Simulation summary

| Compound | Case | Theory | Remark | Kinetic energy of the departing fragment along the normal (at 221.8 fs) [eV] | Kinetic energy of the departing fragment along the normal (at 283.3 fs) [eV] | Kinetic energy of the departing fragment along the normal (at 355.3 fs) [eV] |
|---|---|---|---|---|---|---|
| rearranged form of amorphous HfO2 with F, then modified (added HF: 1.7 per nm²) | recoil ejection of HfF5 from the surface, E_kick = 10.25 eV away from the surface along its normal, on HfF5 as a whole incl. bridging ligands, single run, 1 Hf-O and 4 F-Hf anchoring bonds, Hf 1.84 Å below the topmost atom, 1.19 nm² cell, 0 K, fragment tracked as kicked atoms with attached ligands, dissociated ones removed | r²SCAN molecular dynamics | may be off, as the trajectory didn't conserve energy well; a learned potential made the glass | 1.05 | 0.72 | 0.57 |